Calculated properties

r2SCAN+rVV10 predicts that clean IrO2(110) with adsorbed OH (coverage 0.83 × 10¹⁴ cm⁻², molecular state) (remark: the program warned about an electronic state; the thin slab distorts) has a shortest bond from adsorbate O to surface Ir of 1.92 Å, a shortest O-H···O hydrogen bond length, from the adsorbate's H to the acceptor of 2.26 Å and a largest adsorption-induced change in O-H bond length of -0.001 Å.

rev-vdW-DF2 gives the cyclic adsorbate cyclo[CCHCHCH(O)CHCH] on an Ir(100) slab a shortest O–Ir bond length between adsorbate and surface of 2.11 Å, a shortest C–Ir bond length between adsorbate and surface of 2.05 Å, an intramolecular O–C bond length of the adsorbed species of 1.47 Å and a longest C-C bond length in the adsorbate of 1.52 Å.